Computed values

compound	symmetry	method	result
tetragonal MoNb2Sn	P4_2/mmc	r2SCAN	average volume of niobium atoms by Bader partitioning 16.3 Å3; average volume of molybdenum atoms by Bader partitioning 18.2 Å3; average volume of tin atoms by Bader partitioning 20.5 Å3
CdAl2SeS3	P1	r2SCAN	average volume of cadmium atoms by Bader partitioning 20.3 Å3; average volume of aluminum atoms by Bader partitioning 5.5 Å3; average volume of selenium atoms by Bader partitioning 36.0 Å3; average volume of sulfur atoms by Bader partitioning 32.6 Å3
Pd2Au3Al2	C2/m	r2SCAN	average volume of palladium atoms by Bader partitioning 19.1 Å3; average volume of gold atoms by Bader partitioning 19.7 Å3; average volume of aluminum atoms by Bader partitioning 6.6 Å3
triclinic C12H9BrN2O2S	P-1	r2SCAN+rVV10	average volume of carbon atoms by Bader partitioning 10.2 Å3; average volume of hydrogen atoms by Bader partitioning 5.6 Å3; average volume of oxygen atoms by Bader partitioning 17.3 Å3; average volume of nitrogen atoms by Bader partitioning 12.8 Å3; average volume of sulfur atoms by Bader partitioning 5.6 Å3; average volume of bromine atoms by Bader partitioning 40.4 Å3
monoclinic Tl3CmS3	P2_1/m	r2SCAN+rVV10	average volume of thallium atoms by Bader partitioning 34.0 Å3; ⟨V_Bader⟩(Cm) 19.3 Å3; average volume of sulfur atoms by Bader partitioning 27.5 Å3
V3Mo8	C2/m	r2SCAN	average volume of vanadium atoms by Bader partitioning 10.8 Å3; average volume of molybdenum atoms by Bader partitioning 16.5 Å3
orthorhombic Ba2O7P2	Amm2	r2SCAN	average volume of barium atoms by Bader partitioning 25.1 Å3; average volume of phosphorus atoms by Bader partitioning 2.9 Å3; average volume of oxygen atoms by Bader partitioning 16.9 Å3
monoclinic RhSn3Y3	C2/m	r2SCAN	average volume of yttrium atoms by Bader partitioning 17.5 Å3; average volume of rhodium atoms by Bader partitioning 25.6 Å3; average volume of tin atoms by Bader partitioning 32.4 Å3
monoclinic K3NpO6Sr2	C2/m	r2SCAN+U	average volume of potassium atoms by Bader partitioning 19.7 Å3; average volume of strontium atoms by Bader partitioning 17.2 Å3; average volume of neptunium atoms by Bader partitioning 15.5 Å3; average volume of oxygen atoms by Bader partitioning 16.9 Å3
monoclinic BiRhY2	P2_1/m	r2SCAN+rVV10	average volume of yttrium atoms by Bader partitioning 16.7 Å3; average volume of rhodium atoms by Bader partitioning 30.0 Å3; average volume of bismuth atoms by Bader partitioning 37.3 Å3
pilsenite (Bi4Te3)	-	r2SCAN+rVV10	average volume of bismuth atoms by Bader partitioning 31.7 Å3; average volume of tellurium atoms by Bader partitioning 38.5 Å3
BaPd4Si4	I4/m	r2SCAN	average volume of barium atoms by Bader partitioning 26.5 Å3; average volume of palladium atoms by Bader partitioning 21.0 Å3; average volume of silicon atoms by Bader partitioning 13.5 Å3
orthorhombic Al8La3Pd3	Immm	r2SCAN	average volume of lanthanum atoms by Bader partitioning 22.4 Å3; average volume of palladium atoms by Bader partitioning 26.1 Å3; average volume of aluminum atoms by Bader partitioning 17.3 Å3
monoclinic In10Pb6S21	C2/m	r2SCAN	average volume of lead atoms by Bader partitioning 23.7 Å3; average volume of indium atoms by Bader partitioning 15.4 Å3; average volume of sulfur atoms by Bader partitioning 26.3 Å3
Cd2ZnTe3	Cc	r2SCAN+rVV10	average volume of cadmium atoms by Bader partitioning 24.4 Å3; average volume of zinc atoms by Bader partitioning 17.1 Å3; average volume of tellurium atoms by Bader partitioning 42.6 Å3
tetragonal CaP2Pd2	I4/mmm	r2SCAN	average volume of calcium atoms by Bader partitioning 12.8 Å3; average volume of palladium atoms by Bader partitioning 17.6 Å3; average volume of phosphorus atoms by Bader partitioning 17.6 Å3
orthorhombic AuCuNiO4	Imma	r2SCAN+U	average volume of copper atoms by Bader partitioning 12.5 Å3; average volume of nickel atoms by Bader partitioning 8.6 Å3; average volume of gold atoms by Bader partitioning 12.7 Å3; average volume of oxygen atoms by Bader partitioning 11.2 Å3
monoclinic Bi3ScSe6	P2_1/m	r2SCAN+rVV10	average volume of bismuth atoms by Bader partitioning 24.6 Å3; average volume of scandium atoms by Bader partitioning 11.7 Å3; average volume of selenium atoms by Bader partitioning 31.3 Å3
Ca3RuN3	P63/m	r2SCAN	average volume of calcium atoms by Bader partitioning 13.4 Å3; average volume of ruthenium atoms by Bader partitioning 20.4 Å3; average volume of nitrogen atoms by Bader partitioning 18.2 Å3
Ta5Nb5Ir2	C2/m	r2SCAN	average volume of tantalum atoms by Bader partitioning 17.0 Å3; average volume of niobium atoms by Bader partitioning 15.6 Å3; average volume of iridium atoms by Bader partitioning 22.1 Å3
rhombohedral Br8In3K3Zn	R-3m	r2SCAN+rVV10	average volume of potassium atoms by Bader partitioning 21.8 Å3; average volume of zinc atoms by Bader partitioning 12.0 Å3; average volume of indium atoms by Bader partitioning 32.5 Å3; average volume of bromine atoms by Bader partitioning 39.8 Å3
monoclinic O7P2Si	P2_1/c	r2SCAN	average volume of silicon atoms by Bader partitioning 2.4 Å3; average volume of phosphorus atoms by Bader partitioning 2.7 Å3; average volume of oxygen atoms by Bader partitioning 14.5 Å3
BaCa2Ag4	Immm	r2SCAN	average volume of barium atoms by Bader partitioning 27.9 Å3; average volume of calcium atoms by Bader partitioning 16.7 Å3; average volume of silver atoms by Bader partitioning 33.8 Å3
trigonal CrGaNV	P-3m1	r2SCAN	average volume of vanadium atoms by Bader partitioning 9.7 Å3; average volume of chromium atoms by Bader partitioning 10.0 Å3; average volume of gallium atoms by Bader partitioning 17.5 Å3; average volume of nitrogen atoms by Bader partitioning 9.8 Å3